Sn4S5Se3 [No. 8]; PBEsol+D3 (remark: doubtful: it includes the strain energy of another functional's geometry); formation energy: -0.47 eV per atom
SnTa3CGe3 [Cm]; r²SCAN; formation energy: 0.06 eV per atom
Ca2BiNbO6 [Amm2]; r²SCAN; formation energy: -2.57 eV per atom
ZrB12 [Fm-3m]; rSCAN; formation energy: -0.24 eV per atom